Computed values

anatase HfO2 [I41/amd] by GGA-PBE → ΔE (vs. P21/c phase) 1.02 meV/atom